C2GaMn6Pb in P4/mmm, no. 123 / PBEsol / DOS within ~0.2 eV of E_F 0.781 states/eV per atom / electron spin polarization in an energy window around E_F -41.54 % / highest spin moment of any atom 2.251 Bohr magnetons
O6RuSr2Ti in P4/mmm, no. 123, ε_[100] = -3%, uniaxial / PBEsol / DOS within ~0.2 eV of E_F 0.392 states/eV per atom
AgAlCu2 in P-3m1, no. 164, keeping the NiAgCu2 lattice / PBEsol (remark: doubtful) / DOS within ~0.2 eV of E_F 0.286 states/eV per atom / directionally averaged bare plasma frequency 7.524 eV / Drude ħω_p (ab-plane component) 7.452 eV / ω_p ∥ c 7.667 eV
CuO4Sn3 in P4mm, no. 99, -1.6% equibiaxial strain in (001) / PBEsol+D3(BJ) / DOS within ~0.2 eV of E_F 0.202 states/eV per atom
YNbSe2Te2 in P-6m2, at 8 GPa / r2SCAN+D3(BJ) / DOS within ~0.2 eV of E_F 0.859 states/eV per atom
Co2FN in R3m, no. 160 / LDA / DOS within ~0.2 eV of E_F 0.686 states/eV per atom / average Fermi velocity 1.533 10⁵ m/s / electron spin polarization in an energy window around E_F -32.04 % / highest spin moment of any atom 1.721 Bohr magnetons
Ga in Cmcm, no. 63 / r2SCAN / DOS within ~0.2 eV of E_F 0.319 states/eV per atom / ΔE relative to Cmce 74.21 meV/atom
AsFeMn in P-62m, no. 189, +3% equibiaxial strain in (10-10) / PBE / DOS within ~0.2 eV of E_F 0.508 states/eV per atom / electron spin polarization in an energy window around E_F -19.35 % / highest spin moment of any atom 3.081 Bohr magnetons / energy relative to the unstrained structure 17.10 meV/atom / mean in-plane stress (negative in compression) 6.531 GPa; vs measured: unstrained AsFeMn (Cu2Sb type, P4/nmm): ordered moment 3.6 μB (for Mn, M(II) site, mainly Mn)